Bi$_4$W$_2$O$_{11}$Te (P2/c), gap: HSE06, wavelength: 248, period: 100, width: 30, height: 150 by Meep, on r2SCAN with the gap of HSE06 => WGP ER (λ = 248 nm) 46.0 dB, wire-grid transmission for the passed polarisation at 248 nm 39 %
Lu3Ga3Mo2O12 (Ia-3d) by r2SCAN+U => calculated minimum direct band gap 2.50 eV
ZrTiB$_4$ (zirconium titanium boride) (P6/mmm), (10-12) face by DFT (r2SCAN) => electron work function 4.26 eV
Pb$_2$LuTaO$_6$ (lead lutetium tantalum oxide) (R3) by Meep, on r2SCAN with the gap of HSE06 => WGP ER (λ = 193 nm) 33.3 dB, wire-grid transmission for the passed polarisation at 193 nm 24 %
La$_4$O$_5$Te (I-4m2) by DFT (r2SCAN) => E$_f$ -3.44 eV atom⁻¹
Ba$_2$MnO$_4$ (barium manganese oxide) (I4/mmm) by r2SCAN+U => maximum magnetic moment on an individual atom 2.62 Bohr magnetons, saturation magnetic polarisation J$_s$ 0.00 T, FM stabilisation energy against the most favourable competing order -27 meV per magnetic atom
Mg$_4$Se$_3$S (P6$_3$/mmc) by r2SCAN+rVV10 => calculated minimum direct band gap 2.88 eV
ZnBe$_7$O$_8$ (zinc beryllium oxide) (P-42m) by DFT (r2SCAN) => modulus of rigidity (G) 133 GPa, E-modulus 330 GPa
TiAl$_3$ intermetallic (I4/mmm) by DFT (r2SCAN) => B$_0$ 116 GPa; vs observed: TiAl3 (tI8, I4/mmm): bulk modulus 105.6 GPa (polycrystal, average of single-crystal constants)
In$_4$AlN$_5$ (indium aluminum nitride) (Cmc2$_1$) by r2SCAN+rVV10 => E$_f$ -0.44 eV atom⁻¹
InGaTe2 (R3m) by HSE06+D3 => mean atomic volume 31.0 Å³/atom
NbWGeSi3 (P4mm), (110) surface by DFT (r2SCAN) => surface formation energy 2.09 J m⁻²